DFT results

Task: estimate the r2SCAN+SOC result for hexagonal titanium monosulphide (TiS) (space group P$\bar{6}$m2).
Answer: density of states N(E) averaged over approximately E$_{F}$ ± 0.4 eV 0.274 states/eV per atom